compound & space group & case & theory & remark & ΔE$_{f}$ [eV atom⁻¹] \\
\hline
In3Ga4SbAs6 & Cm & - & SevenNet-l3i5+D3(BJ) (machine-learned potential) & - & -0.2 \\
trigonal Nb$_{2}$MnS$_{4}$Se$_{2}$ & P3m1 & in the ferromagnetic phase & rVV10 & - & -0.9 \\
orthorhombic WNbTaHfSi$_{2}$ & Ama2 & - & r2SCAN & - & -0.5 \\
hexagonal Ti$_{6}$GaSi (titanium gallium silicide) & P-6m2 & - & LDA & - & -0.5 \\
tetragonal intermetallic LaSc$_{4}$Ga$_{5}$ & P4/mmm & - & BEEF-vdW & - & -0.6 \\
tetragonal Cd$_{2}$HgS$_{3}$ (cadmium mercury sulfide) & I4/mmm & - & r2SCAN & doubtful & -0.5 \\
SbNbO4 & C2/c & - & LDA & doubtful: it includes the strain energy of another functional's geometry & -2.4 \\
BeCd3S2Se2 & R3m & - & PET-OMat-S (machine-learned potential) & - & -0.6 \\
rhombohedral calcium hexafluoroplumbate (CaPbF$_{6}$) & R-3 & - & r²SCAN+D3(BJ) & - & -2.9 \\
trigonal Mo$_{2}$NbSiC$_{4}$ & P3m1 & ordered, space group P3m1, 10% unlike pairs & mBEEF & doubtful: it includes the strain energy of another functional's geometry & 0.3 \\
orthorhombic InGaN$_{2}$ (indium gallium nitride) & Cmmm & - & PBEsol & - & 1.0 \\
trigonal intermetallic ZnBi$_{2}$ & P-3m1 & - & HSE06 & - & 0.1 \\
trigonal ZrHf$_{3}$C$_{2}$Te$_{2}$ & P3m1 & - & PBEsol & - & -0.9 \\
K2NaAg3C6 & C2/m & - & PBEsol & - & 0.5 \\
hexagonal LaCeCu$_{2}$Si$_{2}$ (lanthanum cerium copper silicide) & P-6m2 & - & LDA & - & -0.6 \\
cubic Fe$_{4}$SiGe$_{3}$ & Im-3m & - & r2SCAN & - & 0.2 \\